Computed values

Crystal & Case & Theory & Remark & Fermi contact hyperfine coupling a_iso of ¹⁷O [MHz] & Anisotropic ¹⁷O hyperfine coupling constant b (A∥ = a + 2b) [MHz] & ¹⁷O quadrupole coupling constant [MHz] & Voronoi spin population of the atom [electrons] \\
\hline
monoclinic HfO2 & Lu replacing Hf, charge 0, spin 1/2, about C1 symmetry, nucleus: O with 2 Hf at 2.01 to 2.03 Å and 1 Lu at 2.24 Å, 2.85 Å from the atom with the most spin & PBEsol on HSE06 geometries & a lower, rearranged state exists & -2.60 & -8.36 & 1.22 & 0.053 \\